Computed values

Within HSE06, BiSbTe3 (R3m, no. 160) is found to have a calculated minimum direct band gap of 0.324 eV.
The (010) surface of CoNiSi2 (Pmc21) (23.0 Å film) was studied in PBEsol, where its average nearest-neighbor distance equals 2.244 Å, its distance between the top and bottom atomic planes of the slab equals 21.98 Å and its minimum nearest-neighbour distance equals 2.190 Å.
ordered SnSi1.5Ge0.5N4 (Pm, no. 6) was studied in r2SCAN, where its Γ-point frequency of the computational cell's topmost phonon branch equals 1014 cm^-1 and its mixing energy relative to SnGe2N4 and SnSi2N4 in the Pm structure equals -13.89 meV/atom.
The (001) surface of AgReO4 (I41/a) (11.3 Å film) was studied in SCAN, where its IP equals 7.4 eV.
The (10-10) surface of LiGaS2 (P-3m1) (18.3 Å film) was studied in PBEsol, where its surface energy σ equals 0.5 J/m2.
As2Fe2K (I4/mmm, no. 139) was studied in PBE, where its lattice parameter a equals 3.731 Å, its cell length c equals 14.28 Å, its ρ equals 5.021 g/cm³, its average nearest-neighbor distance equals 2.555 Å and its minimum nearest-neighbour distance equals 2.342 Å. In experiments on As2Fe2K (I4/mmm), a = 3.842, c = 13.861 Å (ThCr2Si2 type, X-ray diffraction).
Within SevenNet-0 (machine-learned potential), FeCo4 (C2/m) is found to have a lowest zone-center optical phonon frequency (negative if imaginary) of 133.0 cm^-1.
ordered Si0.5Ge0.5 (Cm, no. 8) was studied in LDA, where its calculated max. energy gap near EF equals 0.416 eV and its calculated energy of the lowest unoccupied state relative to the highest occupied state equals 0.416 eV. Experiment gives Si0.5Ge0.5 (alloy, amorphous) an optical gap of 1.43 eV (film, hydrogenated a-Si,Ge:H, about 50 at.% Ge, magnetron sputtered, Tauc plot).
Within PBE, a (11-20)-oriented MoN4TaW2 surface (P3m1, no. 156) (4.3 Å film) is found to have an average nearest-neighbor distance of 2.078 Å, a distance between the top and bottom atomic planes of the slab of 2.804 Å and a minimum nearest-neighbour distance of 2.031 Å.
Within PBEsol, a (11-20)-oriented ordered In0.5Al0.5P0.5As0.5 surface (R3m, no. 160) (6.2 Å film) is found to have an IP of 5.3 eV.
The (10-10) surface of HfSi (P63/mmc) (15.9 Å film) was studied in MS2, where its vacuum work function equals 4.5 eV.
Within PBE, a hafnium-for-yttrium substitution in AlB2-type yttrium diboride (P6/mmm, no. 191) (1 in 8) is found to have a substitutional energy of -1.0 eV.